An O atom (bonded to 4 Zn; to 3 Zn without the defect; 3.98 Å from the defect) at interstitial H (charge -1; as a hydroxyl; nearest metals Zn at 2.6 Å, In at 2.6 Å, In at 2.9 Å, In at 2.9 Å and In at 3.0 Å) in amorphous 2:1:2 indium-gallium-zinc oxide was studied in LAK on r2SCAN geometries (remark: such values missed their lab check; a learned potential made the glass; it may ionize in a larger cell; metals trap two of the electrons, and in HSE06 such forms are almost never as stable as charge +1), where its quadrupole coupling C_Q of ¹⁷O equals 3.23 MHz.

An O atom (bonded to 3 In and 1 Zn at 2.15 to 2.22 Å) in amorphous indium zinc oxide with an atomic In:Zn ratio of 5:1 (quenched, defect-free, sample ID 6) was studied in r2SCAN with semicore states (remark: such values missed their lab check; a learned potential made the glass), where its quadrupole coupling C_Q of ¹⁷O equals 0.97 MHz.

Within r2SCAN+rVV10, $\mathrm{Fe_{i}}$ in tetragonal ordered AlSb$_{0.5}$As$_{0.5}$ in No. 115 (atomically ordered alloy) is found to have a Bader charge of the Fe atom (defect charge +1) of 0.30 e and a Bader charge of the Fe atom (defect charge 0) of -0.02 e.

Within DFT-r2SCAN, C on O's site next to interstitial Li in alpha-quartz SiO2 in P3221 (net spin 2 μB at charge +1 and 1 μB at charge 0, in a metastable form at charge 0) (remark: the pair isn't bound at some charges; such energies were too low in their lab check) is found to have a vertical emission energy if radiative (electron capture at charge +1) of 2.71 eV, a vertical photoionization energy (electron release from charge 0) of 5.29 eV, a vertical emission energy if radiative (hole capture at charge 0) of 1.32 eV and a vertical photoionization energy (hole release from charge +1) of 3.90 eV.

Within LAK + Landauer transport, Ni solute at the bcc Mo Σ13 (431)[$\bar{1}$11] STGB (occupying Mo lattice sites, 0.99 solutes per nm²) (remark: the same calculation in r2SCAN missed its lab check on pure metals' clean boundaries; may not be converged) is found to have a specific resistance added to the clean boundary's of 0.044 fΩ m², a specific resistance of 0.906 fΩ m², a mean electron reflection probability of 50.8 % and a Landauer conductance per area of 0.5607 ×10¹⁵ S/m².

Within TASK, near-interface C_O in an a-HfO$_{2}$/a-In$_{3}$GaZn$_{2}$O$_{8}$ stack (in the amorphous In$_{3}$GaZn$_{2}$O$_{8}$, 2.5 Å away from interface 1) (remark: one site in one model; a metastable level in HSE06; the glass itself may hold the carrier; the same calculation in HSE06 missed its lab check) is found to have a transition level above valence band of amorphous In3GaZn2O8 (-1/-2) of 1.57 eV.

diffusion of the pair of substitutional W and a vacancy on Al sites along the (211) twin boundary in θ-CuAl2 was studied in DFT-r2SCAN (remark: not checked against measurements), where its segregation energy from the same defect in bulk CuAl2 (negative if bound) equals -0.91 eV.

An ordered monolayer of the phosphonic acid C11H26NO3P (R-PO(OH)2 → RPO3H* + ½ H2, R = 11-aminoundecyl) on bare Ag(111) (4.63 molecules per nm², 1 per cell) was studied in BEEF-vdW on rev-vdW-DF2 geometries (remark: this kind of calculation missed its lab check; such changes were mostly too negative), where its change in work function on coating equals -1.40 eV.

the splitting of surface-bound SiFN(CH$_{3}$)$_{2}$ into surface-bound N(CH$_{3}$)$_{2}$ and SiF on the Si-terminated (210) face of HfSi (b shortest, a longest) was studied in harmonic transition-state theory on RPBE//rev-vdW-DF2 (remark: the saddle has no imaginary mode on a rigid slab), where its log10 of the forward rate constant in s⁻¹ (200 °C) equals 4.4, its log10 of the forward rate constant in s⁻¹ (300 °C) equals 6.2, its log10 of the forward rate constant in s⁻¹ (400 °C) equals 7.4 and its log10 of the backward rate constant in s⁻¹ (300 °C, per site at unit coverages) equals 10.9.

the exchange reaction ScHCl$_{2}$(g) + AlH$_{3}$(g) → ScH$_{2}$Cl(g) + AlH$_{2}$Cl(g) was studied in collision-limit rate theory on ωB97M-V//ωB97X-D3(BJ) (remark: not checked against measurements; no saddle was found, and the real rate may be far lower; the pair may be trapped as a complex), where its log10 of an upper bound on the reaction probability per collision (100 °C, high-pressure limit) equals -7.8, its log10 of an upper bound on the reaction probability per collision (200 °C, high-pressure limit) equals -6.0, its log10 of an upper bound on the reaction probability per collision (300 °C, high-pressure limit) equals -4.9 and its log10 of an upper bound on the reaction probability per collision (400 °C, high-pressure limit) equals -4.0.

Within DFT-PBEsol, the band of the bend of OH bonded to Ga and Hf (the lower in wavenumber of 2 such; one mode per cell) at the reacting site after the step O-H* + GaEt3 → O-GaEt2* + C2H6 on OH-covered monoclinic HfO$_{2}$($\bar{1}$11) (2.3 terminal OH nm⁻², 2.3 bridging OH nm⁻²) (slab model with a cell area of 1.3 nm²) (remark: not checked against measurements; the product may have lower forms) is found to have an infrared intensity (per cell, field normal to the surface) of 0.5 km/mol.

Within ωB97M-V/C-PCM//B3LYP-D4 with no outer waters, the aqueous equilibrium [Pt(OH)4(H2O)2] + CH3N5 ⇌ [Pt(CH3N5)(OH)4(H2O)] + H2O (ligand, in any protonation state: 5-aminotetrazolate) (remark: not checked against measurements, and ωB97M-V/SMD's mean absolute error on binding constants is 9.3 log units) is found to have a log10 of the equilibrium constant at 25 °C of 9.6.

$\mathrm{Sb_{Y}}$ in cubic yttrium oxide in No. 206 (Y site in a shell of 6 O, mean radius 2.28 Å, charge states 0 and -1 with net moments of 0 μB and 1 μB respectively, the 0 state being metastable) was studied in DFT-r2SCAN (remark: one charge is never the lowest (negative U); one vibration describes it poorly; the host also self-traps holes; from an extrapolated curve; such barriers missed their lab check, and real ones can be far lower), where its Marcus capture barrier (hole capture at charge -1) equals 0.50 eV.

The band of the Hf-O stretch of O bonded to Ga and Hf (mixed with the Ga-O stretch of O bonded to Ga and Hf; one mode per cell) at the reacting site after the step HfCl4 → HfCl3* + Cl* on adsorbate-free β-Ga$_{2}$O$_{3}$(010) surface (slab model with a cell area of 1.4 nm²) was studied in DFT-PBEsol (remark: other bonds also changed, which the equation doesn't show; the product may have lower forms), where its mean length of the stretching bonds equals 1.875 Å.

An ordered monolayer of the phosphonic acid C12H24F3O3P (R-PO(OH)2 → RPO3H* + H*, R = 12,12,12-trifluorododecyl, H* on a surface anion) on clean rutile TiO$_{2}$(110) slab was studied in rev-vdW-DF2 (remark: not checked against measurements; sensitive to the slab's thickness; a small difference, which magnifies errors; at one density or more, not every molecule is bonded to the surface; at one density or more, protons moved, so the layer isn't quite the equation's product), where its reaction energy per added molecule (on going from 3.49 to 3.92 per nm², negative if favourable) equals -1.2 eV.

Within HSE06 (partly with r2SCAN force constants) + T-matrix, $\mathrm{Co_{Si}}$ in 3C-silicon carbide in No. 216 (defect charge of +1) (remark: not checked against measurements; the defect's scattering is probably a little low; a charged defect's resonance can depend on the cell's size; from a small supercell, whose images affect the defect strongly) is found to have a lowest resonant phonon-scattering frequency (sharp or broad, from the scattering phase shifts) of 7.1 THz.

Within DFT-r2SCAN, an O atom (bonded to 1 In and 2 Zn; to 1 In and 3 Zn without the defect; 3.45 Å from the defect) at interstitial H (charge +1; as a hydroxyl; nearest metals Zn at 2.3 Å, In at 2.7 Å, Zn at 2.8 Å, In at 2.9 Å and Zn at 3.0 Å) in amorphous indium zinc oxide with an atomic In:Zn ratio of 1:2 (remark: not checked against measurements; a learned potential made the glass; includes a lasting rearrangement of the glass; without the cell's charged background, about 0.2 eV higher per unit of positive charge; with the core hole its sign may differ) is found to have an initial-state O 1s binding-energy shift (relative to its element's mean in the defect-free film) of -0.28 eV and an initial-state O 1s binding-energy shift (relative to the same atom without the defect) of 0.05 eV.

$\mathrm{Be_{Ga}}$–$\mathrm{Li_{i}}$ in gallium arsenide (GaAs) (charge 0, C3v symmetry, atom: the defect's Be, with 4 As and 1 Li as neighbours) was studied in DFT-r2SCAN (remark: may depend on the cell's size and k-points), where its on-site force constant (stiffest axis, with all other atoms held) equals 9.89 eV/Å², its on-site force constant (middle axis, with all other atoms held) equals 5.15 eV/Å² and its on-site force constant (softest axis, with all other atoms held) equals 5.14 eV/Å².

Within HISS, $\mathrm{As_{Si}}$–$\mathrm{Pt_{Si}}$ in silicon (Si) (total spin moment of 1 μB in the 0 charge state and 2 μB in the -1 charge state) (remark: the spin is unsure; from an extrapolated curve; such barriers missed their lab check, and real ones can be far lower) is found to have a classical capture barrier from the configuration-coordinate curves (hole capture at charge -1) of 1.47 eV.

$\mathrm{Si_{La}}$ in A-lanthanum oxide (charge +1, nearly C3v symmetry, local vibrational mode: the 3rd highest of 3, mainly a stretch of O-Si) was studied in RPBE at r2SCAN's lattice (remark: its lab check passed, but had no case like this), where its harmonic wavenumber equals 750 cm-1.

$\mathrm{Ga_{Zr}}$–$\mathrm{Si_{Zr}}$ in monoclinic zirconia (spin-1/2 center with charge 0 and roughly C1 symmetry) was studied in PBEsol on HSE06 geometries (remark: a lower, rearranged state exists), where its net spin on all the Ga atoms equals 0.00 electrons, its net spin on all the O atoms equals 1.01 electrons, its net spin on all the Si atoms equals 0.00 electrons and its net spin on all the Zr atoms equals -0.01 electrons.

Within rev-vdW-DF2, an ordered monolayer of the carboxylic acid C7HF5O2 (R-COOH → RCOO* + H*, R = pentafluorophenyl, H* on a surface anion) on bare wurtzite ZnO(10-10) (2.39 molecules per nm², 2 per cell) (remark: not checked against measurements) is found to have a reaction energy per molecule (from the uncoated surface and the gas, negative if favourable) of -2.72 eV and a reaction energy per area (from the uncoated surface and the gas, negative if favourable) of -6.5 eV/nm².

Within r2SCAN+rVV10, vacancy-compensated Sc-doped Pca2₁ Hf$_{0.5}$Zr$_{0.5}$O$_{2}$, Sc on 12.5% of cation sites and vacancies on 3.12% of O sites ((001) film, 0% biaxial strain, Hf$_{14}$Zr$_{14}$Sc$_{4}$O$_{62}$ SQS cell, homogeneous polarization switching with polar and spacer layers interchanged) (remark: not checked against measurements) is found to have a switching barrier of 38.8 meV per formula unit, an energy of the reversed state relative to the start, with the dopants left in place of 28.2 meV per formula unit and a spontaneous polarization (half the charge switched along c) of 40.8 μC/cm².

Within DFT-r2SCAN, interstitial H near the HfO$_{2}$–GaAs(001) interface (Ga-terminated GaAs) (4.4 Å into the amorphous HfO2 from interface 2, the lower cation-terminated (001) face of GaAs against HfO2, bonded to 1 O at charge +1, bonded to 2 Hf at charge -1, Fermi level at the VBM of GaAs, against H2 molecules) (remark: one site in one model; not checked against measurements) is found to have a formation energy (charge -1) of 1.18 eV.